Computed values

Crystal  Space group  Theory  Result
CsEu2Cl5  #140  r2SCAN+rVV10  n-type DOS effective mass 0.83 m_e; effective DOS N_c (T = 300 K) 1.9e+19 cm^-3; ΔE to next CB (same spin) 0.58 eV; energy distance to the bottom of the conduction band of opposite spin 0.67 eV; m*_DOS,h 49 m_e; effective density of states for holes at T = 300 K 8.6e+21 cm^-3
Pa(BH4)3  #226  r2SCAN meta-GGA  n-type DOS effective mass 3.4 m_e; effective DOS N_c (T = 300 K) 1.5e+20 cm^-3; ΔE to next CB (same spin) 0.00 eV; energy distance to the bottom of the conduction band of opposite spin 0.34 eV; effective mass of holes 12 m_e; m*_DOS,h 16 m_e
CGGG  #230  r2SCAN meta-GGA  n-type DOS effective mass 0.35 m_e; effective DOS N_c (T = 300 K) 5.3e+18 cm^-3; energy separation to the next conduction band 2.07 eV; effective mass of holes 4.9 m_e; m*_DOS,h 7.9 m_e; effective density of states for holes at T = 300 K 5.6e+20 cm^-3
Na2S2O5  #14  r2SCAN meta-GGA  n-type DOS effective mass 2.8 m_e; effective DOS N_c (T = 300 K) 1.2e+20 cm^-3; energy separation to the next conduction band 0.00 eV; effective mass of holes 47 m_e; m*_DOS,h 22 m_e; effective density of states for holes at T = 300 K 2.6e+21 cm^-3